Simulation summary

rev-vdW-DF2 run on gaseous Ir4F20, from the crystal with space group P21/c, 2 formula units per primitive cell, hypothetical packing copied from the Rh analogue finished: magnitude of the molecular dipole = 0.00 D, harmonic frequency of the softest vibrational mode = 17 cm⁻¹, mean r(Ir–F) = 1.929 Å
rev-vdW-DF2 run on bare Ta(110), ordered monolayer of the phosphonic acid C10H6F17O3P (R-PO(OH)2 → RPO3H* + ½ H2, R = 1H,1H,2H,2H-perfluorodecyl), 3.26 molecules per nm², 1 per cell (remark: this kind of calculation missed its lab check; such tilts were far too large) finished: chain tilt angle from the surface normal = 32 deg
RPBE//r2SCAN+rVV10 run on OH-terminated amorphous SiO2 (4.1 OH nm⁻²), etch step (*O)Si(OH)3 + H3PO4(g) → *OH + Si(OH)3(OPO(OH)2)(g) (H3PO4 breaking the last Si-O back bond; once the site has reacted with 2 H2O), at the Si atom initially coordinated to four O atoms at 1.61, 1.61, 1.63 and 1.65 Å, breaking the 1.63 Å bond, 1.45 nm² supercell (remark: not checked against measurements; one patch of a glass that a learned potential made; one site of one small amorphous model; the surface is metastable, as it has a lower form) finished: pre-reaction adsorption energy (negative = favorable) = -0.35 eV, ΔE_rxn with reactants and products at infinite separation = -0.16 eV, reaction energy ΔE_r (free reactants to adsorbed products, desorption excluded) = 0.29 eV, desorption energy of the gas-phase product = -0.45 eV
ωB97X-D3(BJ) run on gaseous MgCl(NH2)⁺, doublet, cation of: amidochloromagnesium finished: Mg–Cl distance = 2.121 Å, Mg–N distance = 2.092 Å, Cl-Mg-N bond angle = 180 deg
harmonic transition-state theory on rev-vdW-DF2 run on reaction AlH3(N(CH3)3)* → AlH2(N(CH3)3)* + H* on Al/Sc-terminated Al3Sc(111) precovered with 16.4 Al per nm², in-plane cell area 1.16 nm² (remark: this method missed its lab check on clean surfaces' barriers; the barrier may be too high, as the path starts above the reactants' lowest state; the surface itself rearranges; may be too fast, as any rise to the separated fragments isn't counted) finished: log10 of the probability of reaction per surface impingement from the gas at 300 °C = 0.0
ωB97M-V/SMD//B3LYP-D4 run on HCl-induced splitting of In(OH)2(H2O)-PH2 (InP model cluster) at its In–P bond under aqueous conditions, 3 extra explicit H2O, [preassociated etchant] = 1 M, via initial coordination of the entering group to the metal (remark: this method missed its lab check; the metal has fewer neighbors than in many solids, so may react far more easily than its film; the metal may hold too few waters; ωB97M-V's barriers on metals are below measured ones) finished: effective activation Gibbs energy at 25 °C (maximum rise above the lowest preceding minimum, reactants included) = 94.0 kJ mol⁻¹, log10(k_Eyring/s⁻¹) per bond at 25 °C with 1 mol/L pre-associated etchant = -3.7
ωB97M-V without VV10//ωB97X-D3(BJ) run on gaseous SiMe3(NHMe), name: trimethyl(methylamino)silane finished: permanent dipole moment (PDM) = 0.59 D
r2SCAN on r2SCAN+rVV10 geometries run on M-phase (P21/c) HfO2 (111) film with 5 layers of metal ions and vacuum on both sides, surface loading of 4 H2O for every 49 Å² of each face (remark: not checked against measurements; sensitive to the arrangement of H) finished: size of the vacuum-level shift from one face to the other = 0.00 eV
rev-vdW-DF2 run on CH3O(ads) on TiN(100), mixed N–Ti termination, in-plane cell area 1.07 nm² (remark: not checked against measurements; the surface itself rearranges; a forced packing, past saturation) finished: coverage-dependent average formation energy per adsorbate, θ = 12.1 nm⁻², relative to CH4, H2O and H2 in the gas phase = 0.77 eV
HSE06 hybrid DFT run on InGaZnO4 (indium gallium zinc oxide) (P2/m, monoclinic), (Mg_Zn–V_Zn) defect complex, Ga and Zn ordered in rows, charge -1, spin 1/2, about C1 symmetry, nucleus: Zn with 4 O at 1.97 to 1.99 Å, 1.99 Å from the atom with the most spin (remark: this charge is never the stable one; the isotropic part lacks core polarization) finished: ⁶⁷Zn Fermi contact parameter a = -15.6 MHz, ⁶⁷Zn anisotropic hyperfine constant b (A∥ = a + 2b) = -1.15 MHz
rev-vdW-DF2 run on H transfer from HCOOH* to hfac* to form Hhfac* and HCOO* on the Ru(0001) surface, Hhfac: hexafluoroacetylacetone (enol), hfac: hexafluoroacetylacetonate (remark: this method missed its lab check; a lower minimum lies just before the saddle) finished: transition-state energy relative to the separately adsorbed reactants = 0.09 eV
r2SCAN+rVV10 run on otherwise H-covered Si(110), reaction PH3(g) → PH2* + H* (dissociative adsorption; PH2 goes to the Si atom and H to the Ge atom) at two bonded surface atoms (bare Si and bare Ge), 1.25 nm² cell (remark: not checked against measurements) finished: adsorption energy prior to reaction, negative for binding = -1.12 eV, energy of reaction, from isolated reactants to product = -2.01 eV